With ωB97X-D3(BJ), we obtain for the transition state of the gas-phase reaction Hf(CH3O)(MeCp)2(CH3) + cyclo[CH2SiH2CH2SiH2] → Hf(CH2SiH2CH2SiH2OCH3)(MeCp)2(CH3) (singlet path; second reactant: a molecular model of a carbosilane ring of two Si; surface modeled: a low-k organosilicate) a bond-breaking Hf···O distance of 2.25 angstrom, a Mayer bond order of the breaking Hf–O bond of 0.41, a bond-breaking Si···C distance of 2.01 angstrom, a Mayer bond order of the breaking Si–C bond of 0.79, a Hf···C separation in the nascent bond of 2.59 angstrom and a Mayer bond order of the developing hafnium–carbon bond of 0.44.
With B3LYP-D4/C-PCM, we obtain for the third transition state in the aqueous cleavage of the Hf-O bond of Hf(OSiH3)2(OH)-OSiH3 (a cluster model of a silicate of Hf) by F⁻ (3 further explicit waters, etchant at 1 mol/L, a path on which the metal first binds the new group; at this point: Hf-O breaks) a hafnium–oxygen separation along the bond to the leaving group of 3.273 angstrom and a magnitude of the imaginary frequency ν‡ of 59 cm⁻¹.